Compound & Space group & Functional & Calculated bandgap [eV] \\
\hline
LuBiO₃ & Pnma & HISS+SOC & 4.07 \\
Ta₁₁W & Cmmm & r²SCAN+SOC & 0.00 \\